Computed values

formula  space group  case  theory  remark  highest zone-center phonon [cm⁻¹]
magnesium phosphide MgP₂  I4₁22  -  GGA-PBEsol  without LO-TO splitting  425
B₃GaP₄  P3m1  -  GFN1-xTB (tight binding)  without LO-TO splitting  729
sodium mercury tin chloride Na₂HgSnCl₆  R3  -  HSE  without LO-TO splitting  237
barium silver copper antimonide Ba₂AgCuSb₂  P-6m2  on the lattice of Ba2AgCuAs2  GGA-PBEsol  without LO-TO splitting  234